DFT results

* indium zinc oxide (amorphous, 5 In per 1 Zn), O atom (bonded to 3 In; 2.96 Å from the defect) at interstitial H (charge -1; as H on metal; nearest metals In at 1.8 Å, In at 2.1 Å, In at 2.8 Å, In at 3.1 Å and In at 3.2 Å): LAK on r²SCAN geometries (remark: such values missed their lab check; a learned potential made the glass; usually not the lowest form at this charge) C_Q(¹⁷O) 4.74 MHz
* indium zinc oxide (amorphous, 2 In per 1 Zn), O atom (of a hydroxyl; neighbours Zn at 1.91 Å (which has 4 O), In at 2.30 Å (6 O); H at 0.976 Å; 0.98 Å from the defect) at interstitial H (charge +1; as a hydroxyl; nearest metals Zn at 2.4 Å, In at 2.6 Å, In at 2.8 Å, In at 2.9 Å and In at 3.0 Å): HSE06 on r²SCAN geometries (remark: such values missed their lab check; a learned potential made the glass; the structure isn't a minimum in HSE06; the sign means little, as η is near 1) C_Q(¹⁷O) 6.14 MHz, η (EFG) 0.78
* amorphous InGaZnO_x (In/Ga/Zn molar ratio 1/2/1), O atom (bonded to 1 In and 2 Ga; to 3 Ga without the defect; 1.77 Å from the defect) at an O vacancy (charge +2; the missing O was bonded to 1 In, 2 Ga and 1 Zn; nearest metals In at 2.2 Å, Ga at 2.3 Å, Ga at 2.3 Å, Zn at 2.4 Å and Ga at 3.2 Å): DFT (r2SCAN) (remark: such values missed their lab check; a learned potential made the glass; includes a lasting rearrangement of the glass) C_Q(¹⁷O) 5.96 MHz, η (EFG) 0.27
* low-density a-InGaZnO4 (ρ = 5.24 g/cm³), O atom (bonded to 2 In and 1 Zn; 2.94 Å from the defect) at an O vacancy holding two H (charge 0; as two H on metals; the missing O was bonded to 1 In, 1 Ga and 1 Zn; nearest metals Ga at 1.7 Å, Zn at 2.0 Å, In at 2.6 Å, Zn at 3.0 Å and In at 3.6 Å): DFT (r2SCAN) (remark: such values missed their lab check; a learned potential made the glass; includes a lasting rearrangement of the glass; the sign means little, as η is near 1) C_Q(¹⁷O) -5.98 MHz, η (EFG) 0.93
* amorphous Ga2O3, O atom (bonded to 4 Ga; to 3 Ga without the defect; 3.49 Å from the defect) at an O vacancy with one H 2.9 Å away (charge -1; as H on metal; the missing O was bonded to 3 Ga; the metals nearest to the vacant site are Ga at 1.3 Å, Ga at 1.6 Å, Ga at 2.6 Å, Ga at 3.5 Å and Ga at 3.5 Å): DFT (r2SCAN) (remark: such values missed their lab check; a learned potential made the glass; metals trap two of the electrons) C_Q(¹⁷O) 2.61 MHz, η (EFG) 0.64
* amorphous InGaZnO_x (In/Ga/Zn molar ratio 3/1/2), O atom (bonded to 3 In and 1 Ga; 3.76 Å from the defect) at interstitial H (charge -1; as a hydroxyl; nearest metals Zn at 2.6 Å, In at 2.8 Å, Ga at 2.8 Å, In at 2.8 Å and Zn at 2.9 Å): LAK on r²SCAN geometries (remark: such values missed their lab check; a learned potential made the glass; it may ionize in a larger cell; metals trap two of the electrons, and in HSE06 such forms are almost never as stable as charge +1) C_Q(¹⁷O) -2.45 MHz
* amorphous In-Ga-Zn oxide (In:Ga:Zn = 2:1:2), O atom (bonded to 1 Ga and 3 Zn; 3.14 Å from the defect) at an O vacancy holding one H (charge +1; as H on metal; the missing O was bonded to 1 Ga and 3 Zn; nearest metals Zn at 2.0 Å, Zn at 2.2 Å, Ga at 2.3 Å, Zn at 2.7 Å and Zn at 3.3 Å): LAK on r²SCAN geometries (remark: such values missed their lab check; a learned potential made the glass; the sign means little, as η is near 1) C_Q(¹⁷O) -2.82 MHz
* gallium zinc oxide (amorphous, 1 Ga per 5 Zn), O atom (bonded to 1 Ga and 3 Zn; 2.86 Å from the defect) at interstitial H (charge -1; as H on metal; nearest metals Zn at 1.8 Å, Zn at 1.8 Å, Zn at 2.6 Å, Zn at 2.8 Å and Zn at 2.8 Å): LAK on r²SCAN geometries (remark: such values missed their lab check; a learned potential made the glass; usually not the lowest form at this charge) C_Q(¹⁷O) -2.32 MHz
* amorphous In-Zn oxide (In:Zn = 1:3), O atom (bonded to 1 In and 4 Zn; 3.26 Å from the defect) at an O vacancy (charge 0; the missing O was bonded to 1 In and 3 Zn; nearest metals In at 1.7 Å, Zn at 1.8 Å, Zn at 2.1 Å, Zn at 2.5 Å and In at 3.3 Å): DFT (r2SCAN) (remark: such values missed their lab check; a learned potential made the glass; it may ionize in a larger cell) C_Q(¹⁷O) 2.93 MHz, η (EFG) 0.13
* amorphous InGaZnO_x (In/Ga/Zn molar ratio 2/1/3), O atom (of a hydroxyl; neighbours Zn at 2.06 Å (which has 4 O), In at 2.28 Å (5 O), In at 2.38 Å (5 O); H at 0.981 Å; 0.98 Å from the defect) at interstitial H (charge +1; as a hydroxyl; nearest metals Zn at 2.4 Å, In at 2.7 Å, In at 2.7 Å, Zn at 2.9 Å and Zn at 3.0 Å): HSE06 on r²SCAN geometries (remark: such values missed their lab check; a learned potential made the glass) C_Q(¹⁷O) -5.69 MHz, η (EFG) 0.57
* amorphous In-Ga oxide (In:Ga = 2:1), O atom (bonded to 2 In and 1 Ga; 2.45 Å from the defect) (the lower in coupling of 2 such) at interstitial H (charge -1; as H on metal; nearest metals Ga at 1.6 Å, In at 2.1 Å, Ga at 3.0 Å, Ga at 3.1 Å and Ga at 3.4 Å): DFT (r2SCAN) (remark: such values missed their lab check; a learned potential made the glass; usually not the lowest form at this charge) C_Q(¹⁷O) 4.94 MHz, η (EFG) 0.40
* amorphous InGaZnO_x (In/Ga/Zn molar ratio 10/1/1), O atom (bonded to 1 In, 1 Ga and 1 Zn at 1.84 to 2.14 Å), defect-free, quenched sample 5: DFT (r2SCAN) (remark: such values missed their lab check; a learned potential made the glass; the sign means little, as η is near 1) C_Q(¹⁷O) 3.66 MHz, η (EFG) 0.95
* amorphous InGaZnO_x (In/Ga/Zn molar ratio 1/3/2), O atom (bonded to 1 Ga and 3 Zn; 2.58 Å from the defect) at interstitial H (charge -1; as H on metal; nearest metals Zn at 1.7 Å, Zn at 1.7 Å, Ga at 2.6 Å, Ga at 3.0 Å and Zn at 3.6 Å): HSE06 on r²SCAN geometries (remark: such values missed their lab check; a learned potential made the glass; usually not the lowest form at this charge) C_Q(¹⁷O) 2.57 MHz
* gallium zinc oxide (amorphous, 1 Ga per 2 Zn), O atom (bonded to 1 Ga and 2 Zn; 3.02 Å from the defect) at interstitial H (charge -1; as a hydroxyl; nearest metals Zn at 2.3 Å, Zn at 2.4 Å, Zn at 2.6 Å, Zn at 2.7 Å and Ga at 3.0 Å): DFT (r2SCAN) (remark: such values missed their lab check; a learned potential made the glass; metals trap two of the electrons, and in HSE06 such forms are almost never as stable as charge +1; includes a lasting rearrangement of the glass; the sign means little, as η is near 1) C_Q(¹⁷O) 4.59 MHz, η (EFG) 0.93
* gallium zinc oxide (amorphous, 5 Ga per 1 Zn), O atom (bonded to 3 Ga; 3.22 Å from the defect) at an O vacancy (charge +2; the missing O was bonded to 3 Ga; nearest metals Ga at 1.9 Å, Ga at 2.2 Å, Ga at 2.3 Å, Ga at 3.0 Å and Ga at 3.5 Å): HSE06 on r²SCAN geometries (remark: such values missed their lab check; a learned potential made the glass) C_Q(¹⁷O) 6.81 MHz
* gallium zinc oxide (amorphous, 2 Ga per 1 Zn), O atom (bonded to 3 Ga at 1.82 to 2.19 Å), defect-free, quenched sample 4: HSE06 on r²SCAN geometries (remark: such values missed their lab check; a learned potential made the glass) C_Q(¹⁷O) 5.75 MHz